Calculated properties

DFT-HSE06 gives carbon interstitial near the heterointerface of an amorphous SiO2 film on amorphous InGaZnO4 (on the amorphous InGaZnO4 side of interface 2 at 1.4 Å, 1 Ga + 2 O neighbours in the +2 state and 2 O + 1 Zn in the 0 state) (remark: one site in one model; the glass itself may hold the carrier; includes a wider rearrangement of the stack; the defect moves or rebonds away from this site; not converged with the cell's size; this method missed its lab check) a (+2/0) charge transition level above the a-InGaZnO4 VBM of 2.27 eV, an EC − Et (+2/0, a-InGaZnO4) of 0.35 eV, a (+2/0) charge transition level above the a-SiO2 VBM of 3.43 eV and an EC − Et (+2/0, a-SiO2) of 4.04 eV.
PBEsol ΔSCF on r2SCAN+rVV10 geometries predicts that a C atom (bonded to 3 H and C; 1.9 Å above the adsorbate-free surface's top heavy atom) of intact adsorbed Si(OEt)4 on beta-Si3N4 (0001) (clean surface) (at a coverage of 0.67/nm²) (remark: not checked against measurements; the surface is metastable, as it has a lower form; partly dissociated, with a bond stretched by over 18%) has a shift in C 1s core-electron binding energy from that of C bonded to 3 H and C in gas-phase Si(OEt)4 of 0.51 eV.
r2SCAN molecular dynamics predicts that a knocked-on phosphorus atom in GaP in F-43m (PKA bonded to 4 Ga, 144-atom supercell, T = 0 K, recoil about 3° off [111] and 68° from the direction to a bonded neighbor, impact parameter 2.0 Å with the Ga atom 4.0 Å ahead, single trajectory at a PKA energy of 11.9 eV) has a distance between the recoiling atom and its original site 3.93 fs into the recoil of 0.34 Å, a distance between the recoiling atom and its original site 5.27 fs into the recoil of 0.45 Å, a distance between the recoiling atom and its original site 8 fs into the recoil of 0.67 Å, a distance between the recoiling atom and its original site 12.29 fs into the recoil of 1.01 Å, a distance between the recoiling atom and its original site 18.35 fs into the recoil of 1.45 Å and a distance between the recoiling atom and its original site 26.82 fs into the recoil of 2.00 Å.
harmonic transition-state theory on optB88-vdW//rev-vdW-DF2 gives the reaction HCOOH* → CHOH* + O* on Ru(10-15) precovered with 5.9 C2H5 per nm² (1.35 nm² cell) (remark: the same calculation in rev-vdW-DF2 missed its lab check on clean surfaces' barriers; the layer rearranges into a higher form than its reference, and a lower one may exist; the layer has a lower arrangement that the search missed; the search may have missed a lower arrangement of the layer) a log10 of the forward rate constant in s⁻¹ at 200 °C of 1.6, a log10 of the forward rate constant in s⁻¹ at 300 °C of 3.5 and a log10 of the forward rate constant in s⁻¹ at 400 °C of 4.8.
DFT-r2SCAN predicts that Nb at the Σ5 (310)[001] symmetric tilt grain boundary in fcc Cu (one solute atom per 0.81 nm²) (remark: this method missed its lab check) has a segregation energy at the most stable site, relative to a substitutional site in bulk Cu (negative = favorable segregation) of -1.22 eV.
PBEsol ΔSCF on r2SCAN+rVV10 geometries predicts that a C atom (in C5H13InNO; bonded to 3 H and N; one of 2 alike) of the adsorbed product of the step O-InMe(dmp)* + H2O → O-In(OH)(dmp)* + CH4 (earlier: InMe2(dmp) binds at O-H and loses Me as CH4; dmp = 3-dimethylaminopropyl) on hydroxylated wurtzite ZnO(0001), with 5.6 bridging OH per nm² (coverage 0.92 per nm²) (remark: not checked against measurements; the slab has an unscreened polarization field; the product may have lower forms) has a core-level C 1s binding-energy shift (relative to C bonded to 3 H and N in gaseous InMe2(dmp)) of -2.37 eV.
a mean-field microkinetic model on optB88-vdW//rev-vdW-DF2 (worse than guessing on published processes) gives thermal ALD of Rh from Rh(MeCp)(1,3-chd) and O3 (precursor first) on Rh(211) (doses: 10 Pa for 2 s then 100 Pa for 10 s, with 5 s purges, chd: 1,3-cyclohexadiene) (remark: this model missed its lab check; every site acts as a step edge in the model; the precursor already loosens a ligand as it lands; the model has no sink for the precursor's carbon, so any that stays limits growth; crowding rests on a rough rule; saturation is unsure, as dense layers rebuild the surface; no growth of Rh, with solid RhO2 favoured; that may be false, as this functional puts deposition too far uphill) a net areal density of Rh atoms added per cycle at 100 °C of 0.00 atoms/nm².
RPBE//r2SCAN+rVV10 predicts that a neutral S atom on Ge's site in clean Ge(001)-(2×1) surface (1.28 nm² simulation cell) (remark: r2SCAN+rVV10 missed its lab check; includes a rearrangement of the surface; may include the trapping of the dopant's carrier) has a segregation energy from the ninth to the fourth atomic layer (under a dimer row), negative if favourable of -1.14 eV.